First-principles data

[HISS] YIn3AlN5 (space group R3m): average electron effective mass = 0.20 m0